Formula & Case & Method & Remark & Product-complex free energy at 25 °C, referenced to the free reactants [kJ mol⁻¹] \\
\hline
aqueous cleavage of the Si-O bond of Si(OSi(OH)3)2(OH)-OSi(OH)3 (a cluster model of SiO2) by H3PO4 & 3 additional explicit H₂O, etchant at 1 mol L⁻¹, associative reaction path & LC-ωPBE-D3(BJ)/SMD//B3LYP-D4 & this method missed its lab check & 21.7 \\
aqueous Si(OSiH$_3$)$_2$(OH)-OSiH$_3$ + H$_3$PO$_4$ + H$_3$O⁺ reaction (Si–O cleavage, SiO$_2$ cluster model) & 3 additional explicit water molecules, 1 M preassociated etchant, associative pathway & ωB97M-V/SMD//B3LYP-D4 & this method missed its lab check & 41.2 \\
reaction in water of the H$_2$PO$_4$⁻ anion with the silicon nitride model compound Si(OH)$_2$F-NHSiH$_3$ to break the Si–N bond & 3 additional explicit H₂O, etchant at 1 mol L⁻¹, associative reaction path & LC-ωPBE-D3(BJ)/SMD//B3LYP-D4 & this method missed its lab check & -26.7 \\
Si-B bond cleavage of the [SiF$_3$-BH$_3$]⁻ cluster (model of Si:B) by HF$_2$⁻ (aq) & 3 additional explicit H₂O, etchant at 1 mol L⁻¹, associative reaction path & r²SCAN-D4/SMD//B3LYP-D4 & this method missed its lab check; continuum solvation is poor at so high a charge & -97.1 \\
the aqueous cleavage of the Ga-As bond of Ga(OH)2(H2O)-AsH2 (a cluster model of GaAs) by acid hydrolysis with H3O⁺ & 1 further explicit water, etchant at 1 mol/L, hydrolysis & LC-ωPBE-D3(BJ)/SMD//B3LYP-D4 & this method missed its lab check; includes the metal's uptake of water; the metal may hold too few waters; with so few waters the separated reactants lie too high, so the etchant seems too reactive & -7.0 \\